First-principles data

HfZrO4 [Pc], N on O's site next to Y on Zr's site, polar orthorhombic phase, Hf and Zr in alternate (001) planes, charge +3, spin 1/2, on the O site with 1 Hf and 2 Zr at a mean 2.11 Å, about C1 symmetry, nucleus: Y with 7 O at 2.09 to 2.77 Å and 1 N at 2.35 Å, part of the defect, 2.35 Å from the atom with the most spin by r2SCAN on HSE06 geometries (remark: the isotropic part lacks core polarization) -> isotropic ⁸⁹Y hyperfine coupling a -4.13 MHz, axial ⁸⁹Y hyperfine coupling b (A∥ = a + 2b) -3.11 MHz
clean NiSi(010) slab (Miller indices referred to the Pnma cell with b shortest), surface Ni atom (bonded to 4 Si, and to Cl of the adsorbate; 0.2 Å above the adsorbate-free surface's top heavy atom) beside intact adsorbed SiMe2Cl2, adsorbed at an areal density of 0.89/nm² by r2SCAN+rVV10 (remark: the thin slab distorts; the surface is metastable, as it has a lower form; at best metastable, as a reacted form is lower) -> shortest bond length Ni-Si 2.24 Å, longest bond length Ni-Si 2.36 Å, bond length Ni-Cl (to the adsorbate) 2.48 Å